Simulation summary

| crystal | symmetry | system | method | result | measured |
|---|---|---|---|---|---|
| orthorhombic silica | C2221 | +3% uniaxial strain along [001] | PBEsol | minimum optical phonon frequency ω_min at the Γ point (imaginary modes negative) -26.03 cm⁻¹; average ε∞ 2.192; n∞ (orientational average) 1.481 | unstrained SiO2 (amorphous): electronic permittivity = 2.13, refractive index = 1.458 (visible) |
| monoclinic CdSnZn2Te4 | C2/m | +3% biaxial strain in the (010) plane, other dimensions held | r2SCAN | minimum optical phonon frequency ω_min at the Γ point (imaginary modes negative) -60.04 cm⁻¹ | - |
| AgCuCdSiSe4 | I-4 | +3.6% uniaxial strain along [110], other dimensions held | r2SCAN | minimum optical phonon frequency ω_min at the Γ point (imaginary modes negative) 36.58 cm⁻¹ | - |
| Nb2WC2 | R3m | - | PBEsol | minimum optical phonon frequency ω_min at the Γ point (imaginary modes negative) 114.1 cm⁻¹; ρph(300 K) in the ab plane 24.57 μΩ·cm; ρc (phonon-limited, 300 K) 16.92 μΩ·cm; electron-phonon coupling constant λ 0.714; electron mean free path λ (300 K) 4.151 nm | - |
| monoclinic PbZn3SSe3 | Cm | - | r2SCAN | minimum optical phonon frequency ω_min at the Γ point (imaginary modes negative) 33.16 cm⁻¹ | - |
| tetragonal vanadium digermanide | I4/mmm | +3.6% shear strain between [001] and [110] | HSE06 | minimum optical phonon frequency ω_min at the Γ point (imaginary modes negative) 169.1 cm⁻¹ | - |
| tetragonal Ta3VMo2 | P4/mmm | - | PBEsol | minimum optical phonon frequency ω_min at the Γ point (imaginary modes negative) 62.53 cm⁻¹; ρph(300 K) in the ab plane 10.86 μΩ·cm; ρc (phonon-limited, 300 K) 15.71 μΩ·cm; electron-phonon coupling constant λ 0.581; electron mean free path λ (300 K) 5.725 nm | - |
| trigonal Pb3Sn3S2Se4 | P-3m1 | +0.75% uniaxial strain along [1-100] | PET-OMAD-S (machine-learned potential) | minimum optical phonon frequency ω_min at the Γ point (imaginary modes negative) 27.60 cm⁻¹ | - |
| tetragonal LiY2Ag | P4/mmm | - | r2SCAN | minimum optical phonon frequency ω_min at the Γ point (imaginary modes negative) 84.81 cm⁻¹ | - |
| trigonal Mg2PbS3 | P-3m1 | - | PET-MAD-S 1.6 (machine-learned potential) | minimum optical phonon frequency ω_min at the Γ point (imaginary modes negative) 67.30 cm⁻¹; direction-averaged lattice contribution to the thermal conductivity at 300 K 2.359 W/mK; in-plane (⊥ c) lattice thermal conductivity at 300 K 2.590 W/mK; κL,c(300 K) 1.896 W/mK; average lattice thermal conductivity of the isotopically pure crystal at 300 K 2.375 W/mK | - |
| trigonal ordered HfSe1.5Te0.5 | P3m1 | - | HSE06+D3(BJ) | minimum optical phonon frequency ω_min at the Γ point (imaginary modes negative) 27.29 cm⁻¹ | - |
| Ti4Ni4In2SbP | I-4 | - | r2SCAN | minimum optical phonon frequency ω_min at the Γ point (imaginary modes negative) 100.8 cm⁻¹ | - |
| cubic ordered Ta0.5Nb0.5Cr2 | F-43m | - | r2SCAN | minimum optical phonon frequency ω_min at the Γ point (imaginary modes negative) 164.3 cm⁻¹ | - |
| rhombohedral magnesium nitride | R-3c | at 8 GPa | r2SCAN | minimum optical phonon frequency ω_min at the Γ point (imaginary modes negative) 239.9 cm⁻¹; direction-averaged lattice contribution to the thermal conductivity at 300 K 21.96 W/mK; in-plane (⊥ c) lattice thermal conductivity at 300 K 21.39 W/mK; κL,c(300 K) 23.10 W/mK; average lattice thermal conductivity of the isotopically pure crystal at 300 K 23.06 W/mK | - |
| tetragonal ordered TaSi1.5Ge0.5C2 | I-4m2 | -3% biaxial strain in the (110) plane | PET-OMat-S (machine-learned potential) | minimum optical phonon frequency ω_min at the Γ point (imaginary modes negative) 51.79 cm⁻¹ | - |
| chalcopyrite CdSnAs2 | I-42d | +0.8% biaxial strain in the (110) plane | LDA | minimum optical phonon frequency ω_min at the Γ point (imaginary modes negative) 45.23 cm⁻¹ | - |
| rhombohedral Al7P2As3N2 | R3m | - | r2SCAN | minimum optical phonon frequency ω_min at the Γ point (imaginary modes negative) 48.06 cm⁻¹ | - |
| trigonal Cu3Ir4Sn2 | P-3m1 | - | r2SCAN | minimum optical phonon frequency ω_min at the Γ point (imaginary modes negative) 58.46 cm⁻¹ | - |
| Ta3Ag | Pm-3n | - | EAM (force field) | minimum optical phonon frequency ω_min at the Γ point (imaginary modes negative) 77.17 cm⁻¹ | - |
| monoclinic LuScIn4S8 | C2/m | -3% biaxial strain in the (010) plane, other dimensions held | r2SCAN | minimum optical phonon frequency ω_min at the Γ point (imaginary modes negative) 49.75 cm⁻¹ | - |
| monoclinic CaPtAs2O8 | C2/m | +1% biaxial strain in the (001) plane | r2SCAN | minimum optical phonon frequency ω_min at the Γ point (imaginary modes negative) 64.92 cm⁻¹; average ε∞ 3.972; n∞ (orientational average) 1.993 | - |
| rhombohedral ordered ZnS0.4Se0.4Te0.2 | R3m | - | Stillinger-Weber (force field) | minimum optical phonon frequency ω_min at the Γ point (imaginary modes negative) 46.75 cm⁻¹ | - |
| skippenite (Bi2Se2Te) | R-3m | +2.4% shear strain between [1-100] and [11-20] | rVV10 | minimum optical phonon frequency ω_min at the Γ point (imaginary modes negative) 39.80 cm⁻¹ | - |
| orthorhombic InGaS3 | Cmc21 | -1% uniaxial strain along [100] | MACE-MPA-0+D3(BJ) (machine-learned potential) | minimum optical phonon frequency ω_min at the Γ point (imaginary modes negative) 45.33 cm⁻¹ | - |